Simulation summary

DD-RSH-CAM predicts that a lead-on-silicon substitution (PbSi) in CN4Si2 (space group #41) (remark: this charge state isn't settled) has a minimum Pb–N interatomic distance in charge state +1 of 2.03 Å, an off-center displacement of Pb (charge state +1) of 0.50 Å, a minimum Pb–N interatomic distance in charge state 0 of 2.05 Å, an off-center displacement of Pb (charge state 0) of 0.32 Å, a minimum Pb–N interatomic distance in charge state -2 of 2.27 Å and an off-center displacement of Pb (charge state -2) of 0.87 Å.
PBEsol predicts that polar orthorhombic (Pca21) HfO2 with N on 3.12% of the anion sites and F on 3.12% of the anion sites (stress-free, Hf32O60N2F2 cell, uniform polarization reversal with oxygen crossing the cation planes, through Pbcm) (remark: not checked against measurements) has a switching barrier Eb of 163.6 meV per formula unit, an energy of the switched state relative to the initial state, with the dopant sites unchanged of 11.1 meV per formula unit and a spontaneous polarization Ps (half the switched charge along c) of 66.5 μC/cm².
rev-vdW-DF2 gives the reaction chd* → cyclo[CH2CHCHCHCHCH]* + H* on Ru(0001) precovered with 1.3 hfac per nm² (1.59 nm² cell, chd: 1,3-cyclohexadiene, hfac: hexafluoroacetylacetonate) (remark: this method missed its lab check on clean surfaces' barriers; the clean surface's cell may differ in width) a difference in gas-referenced transition-state energy between the covered and clean surfaces (covered − clean) of -0.25 eV.
RPBE on r2SCAN+rVV10 geometries predicts that a shorted capacitor of polar (Pca21) Hf0.5Zr0.5O2 (111) between Pt(111) electrodes (6 cation planes thick, ordered alloy, fcc Pt strained to fit the film, abrupt single-domain model, polarization counted from cubic fluorite, with Al in place of all the outermost cations and 1/2 O removed for each outermost cation at its top interface, polarized toward the top interface) (remark: the same calculation in HSE06 missed its lab check; an electrode reconstructed) has an EC − EF at the interface that the polarisation points away from of 2.20 eV, a Schottky barrier for electrons ΦBn (P toward the contact) of 2.64 eV, a Schottky barrier for holes ΦBp (P away from the contact) of 1.96 eV and a φBp at the interface where P points from the film into the electrode of 1.51 eV.